First-principles data

When RuMgO4 (P2/c) is calculated with r²SCAN, the volume per atom is 11 A^3/atom.

We ran HSEsol on a sheet of InSb2Se (R3m) (3 layers) and found that its theoretical bandgap energy is 0.0 eV.